DFT results

- bare Ru(0001), surface Ru atom (bonded to 9 Ru, and to Cl of the adsorbate; level with the adsorbate-free surface's top heavy atom; one of 5 alike) beside the adsorbed product of the step SiCl4 → SiCl3* + Cl*, coverage 0.99 per nm²: r²SCAN ΔSCF on r²SCAN+rVV10 geometries (remark: its lab check passed, but had no case like this; the product may have lower forms) Ru 3d5/2 core-level binding energy (CLBE, Fermi-level reference, aligned to one measured peak) 279.73 eV, Ru 3d5/2 CLS relative to the substrate component -0.27 eV, initial-state component of the Ru 3d5/2 binding energy shift with respect to the substrate line -0.21 eV, final-state component of the Ru 3d5/2 CLS (referenced to the substrate line) -0.06 eV